Within DFT-HSE06, MoSi2-type Au2Al (I4/mmm) is found to have a DOS near EF (about ±0.4 eV) of 0.203 states/eV per atom.
Within DFT-HSE06, orthorhombic Ir1 P1 Ta1 (Pnma) (remark: doubtful: it includes the strain energy of another functional's geometry) is found to have an E_form of -0.8 eV per atom.
Within rMS-RPBEl, orthorhombic C2 Nb1 V1 (Pmmn) ((4,4) superlattice) is found to have a volume per atom of 10 A^3/atom.
trigonal As1 Co2 P1 Ti1 (P3m1) ((3,3) superlattice) was studied in SevenNet-l3i5 (machine-learned potential), where its volume per atom equals 14 A^3/atom.